Calculated properties

PET-MAD-S 1.6 (machine-learned potential) run on AlZn₃Ag₂ in R-3m, no. 166 finished: shear modulus (Hill average) = 37.03 GPa, Young's modulus (Hill average) = 98.03 GPa, elastic constant C11 = 141.9 GPa, elastic constant C12 = 69.00 GPa, elastic constant C13 = 64.11 GPa, elastic constant C33 = 155.4 GPa
DFT (r2SCAN) run on InSc₂N₃ in P2/m, no. 10 finished: volume = 11.9 Å³/atom
MS0 run on KAuBr2 in P63/mmc finished: calculated smallest direct gap = 3.680 eV
hybrid DFT (HSE06) run on IrNb₇ in I4/mmm, no. 139, fixed V₇Ir cell finished: density of states within about 0.2 eV of the Fermi level = 0.493 states/eV per atom
hybrid DFT (HSE06) run on Ga₃Cd₃Sb₃SeS₂ in Cm, no. 8 finished: volume = 27.8 Å³/atom
WC run on vanadium monohydride in Cccm, no. 66 finished: density of states within about 0.2 eV of the Fermi level = 0.350 states/eV per atom, mean Fermi velocity = 4.104 10⁵ m/s
hybrid DFT (HSE06) run on AuBa₂ in P-3m1, no. 164 finished: density of states within about 0.4 eV of the Fermi level = 0.746 states/eV per atom
Stillinger-Weber (force field) run on Zn₃HgSeTe₃ in R3m, no. 160, at a pressure of 1 GPa finished: volume = 27.5 Å³/atom
N12 run on PtSrH₄ in Immm, no. 71 finished: mean electronic relative permittivity = 5.175, long-wavelength refractive index (mean over directions) = 2.275
DFT (PBEsol) run on Tl₂ZnSiSe₄ in I-42m, no. 121 finished: formation energy = -0.48 eV/atom
hybrid DFT (HSE06) run on SnInAu in F-43m, no. 216 finished: volume = 24.3 Å³/atom
DFT (PBEsol) run on ZrLaGe in Fmmm, no. 69 finished: volume = 24.4 Å³/atom